4H-CSi, arsenic–vacancy defect pair (AsSi–VC), C(h) and Si(h) sites, M = 0 μB (q = +1) and 1 μB (q = 0) by HISS (remark: the carrier changes its orbital on the way; such barriers missed their lab check, and real ones can be far lower) => Marcus barrier for conduction-band electron capture by the +1 charge state 0.20 eV, ΔE_b for h⁺ capture (Marcus), initial charge state 0 1.19 eV
zinc-blende Si0.5Ge0.5, hydrogen in an interstitial position (H_{i}), ordered compound, not a random alloy, M_tot(q = 0) = 1 μB, M_tot(q = -1) = 0 μB by HISS (remark: one charge is never the lowest (negative U); such barriers missed their lab check, and real ones can be far lower) => Marcus barrier for conduction-band electron capture by the 0 charge state 0.66 eV
monoclinic HfO2 (P21/c), Tc on Hf's site, net spin 2 μB at charge +1 and 3 μB at charge 0 by HSE06 (remark: the host also self-traps holes; such barriers missed their lab check, and real ones can be far lower) => ΔE_b for h⁺ capture (Marcus), initial charge state 0 0.04 eV
hafnon (HfO4Si), hafnium monovacancy (VHf), N↑ − N↓ equivalent to 2 μB at q = +2 and 1 μB at q = +1, higher-lying local minimum at q = +1 by DD-r2SCAN (remark: such barriers missed their lab check, and real ones can be far lower) => ΔE_b for h⁺ capture (Marcus), initial charge state +1 0.00 eV
wurtzite GaN (P63mc, #186), substitutional silver on the gallium site (AgGa), total magnetic moment 2 μB for q = 0 and 1 μB for q = -1 by HSE06 (remark: such barriers missed their lab check, and real ones can be far lower) => Marcus barrier for conduction-band electron capture by the 0 charge state 1.56 eV, ΔE_b for h⁺ capture (Marcus), initial charge state -1 0.42 eV
wurtzite AlN (P63mc), vacancy of Al, net spin 2 μB at charge -1 and 1 μB at charge -2 by DD-r2SCAN (remark: such barriers missed their lab check, and real ones can be far lower) => ΔE_b for h⁺ capture (Marcus), initial charge state -2 1.42 eV
cubic GaP, substitutional oxygen on the phosphorus site (OP), total magnetic moment 0 μB for q = +1 and 1 μB for q = 0 by DD-r2SCAN (remark: other motions may carry the capture; this level is far from its measurements; such barriers missed their lab check, and real ones can be far lower) => Marcus barrier for conduction-band electron capture by the +1 charge state 0.24 eV
alpha-quartz O2Si, tin–vacancy defect pair (SnSi–VO), total magnetic moment 0 μB for q = +2 and 1 μB for q = +1 by DD-r2SCAN (remark: it has rearranged away from the named sites; one charge is never the lowest (negative U); an unsure charge correction; other motions may carry the capture; the carrier changes its orbital on the way; one vibration describes it poorly; such barriers missed their lab check, and real ones can be far lower) => Marcus barrier for conduction-band electron capture by the +2 charge state 1.60 eV
beta-N4Si3 (P63/m, #176), substitutional arsenic on the nitrogen site (AsN), on N bonded to 3 Si at 1.73 Å on average, magnetization 0 μB per cell at charge +2 and 1 μB per cell at charge +1 by r²SCAN (remark: one charge is never the lowest (negative U); such barriers missed their lab check, and real ones can be far lower) => Marcus barrier for conduction-band electron capture by the +2 charge state 1.17 eV, classical activation energy for hole capture at charge +1, from the CC diagram 0.01 eV, ΔE_b for h⁺ capture (Marcus), initial charge state +1 0.04 eV
cubic AsB (F-43m, #216), substitutional cobalt on the boron site (CoB), total magnetic moment 2 μB for q = 0 and 3 μB for q = -1 by DD-r2SCAN (remark: such barriers missed their lab check, and real ones can be far lower) => ΔE_b for h⁺ capture (Marcus), initial charge state -1 0.33 eV
sinoite (N2OSi2), silicon monovacancy (VSi), N↑ − N↓ equivalent to 0 μB at q = 0 and 1 μB at q = -1, higher-lying local minimum at q = 0 by DD-r2SCAN (remark: a lower electronic state was found; one charge is never the lowest (negative U); the carrier changes its orbital on the way; one vibration describes it poorly; such barriers missed their lab check, and real ones can be far lower) => Marcus barrier for conduction-band electron capture by the 0 charge state 1.58 eV, classical activation energy for hole capture at charge -1, from the CC diagram 0.08 eV, ΔE_b for h⁺ capture (Marcus), initial charge state -1 0.05 eV
monoclinic ZrO2 (P21/c), Hg on Zr's site, net spin 0 μB at charge 0 and 1 μB at charge -1, in a metastable form at charge 0 by HISS (remark: a lower electronic state was found; one charge is never the lowest (negative U); the carrier changes its orbital on the way; such barriers missed their lab check, and real ones can be far lower) => Marcus barrier for conduction-band electron capture by the 0 charge state 1.56 eV